Calculated properties

At the r²SCAN level, Nb4SbS8 (P63/mmc) shows a V/N of 20.8 Å3/atom.
According to r²SCAN, tetragonal Sr<sub>2</sub>Pt<sub>4</sub>CuSn<sub>3</sub> intermetallic (P-4m2) has a width of the photon-energy range with hyperbolic dispersion of 0.00 eV and an absorptive part ε<sub>2</sub> of the interband dielectric function averaged from 800 to 2500 nm of 31.